DFT results

We ran r²SCAN on Na3HoSi2O7 in #176 and found that its electron mass (in the ab plane) is 0.53 m_e and its electron mass (along c) is 0.51 m_e. We ran r²SCAN on NaP7 in #142 and found that its electron mass (in the ab plane) is 3.9 m_e and its electron mass (along c) is 0.97 m_e. When YPuCl6 in #5 is calculated with r2SCAN+rVV10, the electron mass (at 15° from the normal to the bc plane) is 23 m_e. When FrK2Yb(PO4)2 in #164 is calculated with r²SCAN, the electron mass (in the ab plane) is 19 m_e. We ran r2SCAN+rVV10 on Li2Ca2BiSb in #187 and found that its electron mass (in the ab plane) is 0.33 m_e and its electron mass (along c) is 0.98 m_e. We ran r²SCAN on LiYCr2O8 in #119 and found that its electron mass (in the ab plane) is 1.3 m_e and its electron mass (along c) is 1.2 m_e. When Na4BaSi2Se6 in #5 is calculated with r2SCAN+rVV10, the electron mass (along b) is 0.49 m_e, the electron mass (at 4° from a) is 0.50 m_e and the electron mass (at 4° from the normal to the ab plane) is 5.3 m_e. When Li2MgTiO4 in #119 is calculated with r²SCAN, the electron mass (in the ab plane) is 0.57 m_e. When ZrSnS4 in #31 is calculated with r2SCAN+rVV10, the electron mass (along b) is 0.27 m_e, the electron mass (along a) is 0.52 m_e and the electron mass (along c) is 21 m_e. We ran r2SCAN+rVV10 on ordered Na0.5Li0.5BNH5 in #2 and found that its electron mass (at 14° from [110]) is 0.87 m_e, its electron mass (at 21° from [101]) is 1.9 m_e and its electron mass (at 14° from [1−1−1]) is 4.0 m_e. When C19H15N3 in #2 is calculated with r2SCAN+rVV10, the electron mass (at 26° from [1−11]) is 39 m_e and the electron mass (at 17° from [011]) is 44 m_e. When MnSbO2At in P21/m is calculated with r2SCAN+rVV10, the electron mass (at 18° from c) is 0.42 m_e, the electron mass (at 18° from the normal to the bc plane) is 1.0 m_e and the electron mass (along b) is 4.1 m_e. When KAuO2 in #63 is calculated with r²SCAN, the electron mass (along c) is 0.60 m_e, the electron mass (along b) is 1.8 m_e and the electron mass (along a) is 4.3 m_e. When YCu3S3 in R-3 is calculated with r²SCAN, the electron mass (in the ab plane) is 0.86 m_e and the electron mass (along c) is 0.80 m_e. We ran r²SCAN on Sr3BiV3O12 in #12 and found that its electron mass (at 3° from a) is 2.2 m_e, its electron mass (along b) is 3.1 m_e and its electron mass (at 3° from the normal to the ab plane) is 6.8 m_e. We ran r²SCAN on Ga4CO4 in #36 and found that its electron mass (along c) is 0.29 m_e, its electron mass (along a) is 0.29 m_e and its electron mass (along b) is 0.30 m_e. When CoMn2O4 in #76 is calculated with r2SCAN+U, the electron mass (in the ab plane) is 1.7 m_e and the electron mass (along c) is 2.9 m_e. We ran r²SCAN on K2NaPuO5 in #71 and found that its electron mass (along a) is 1.9 m_e and its electron mass (along b) is 8.3 m_e. We ran r2SCAN+rVV10 on Rb2SrBr4 in #55 and found that its electron mass (along c) is 0.38 m_e, its electron mass (along a) is 0.42 m_e and its electron mass (along b) is 0.45 m_e. We ran r2SCAN+rVV10 on C9H8N2O2S in P21 and found that its electron mass (at 3° from the normal to the ab plane) is 1.9 m_e, its electron mass (along b) is 3.8 m_e and its electron mass (at 3° from a) is 10 m_e. We ran r2SCAN+rVV10 on Rb2TaCl6 in #139 and found that its electron mass (in the ab plane) is 2.3 m_e and its electron mass (along c) is 1.3 m_e. When C16H22O14P4Pr2 in #2 is calculated with r2SCAN+rVV10, the electron mass (at 8° from b) is 0.92 m_e and the electron mass (at 11° from the normal to the bc plane) is 1.8 m_e. When BaCa2O3 in #164 is calculated with r²SCAN, the electron mass (in the ab plane) is 0.51 m_e and the electron mass (along c) is 1.0 m_e. When Ca2MgAl2Si3O12 in #2 is calculated with r²SCAN, the electron mass (at 18° from [111]) is 0.44 m_e, the electron mass (at 18° from [1−10]) is 0.48 m_e and the electron mass (at 10° from [10−1]) is 0.49 m_e.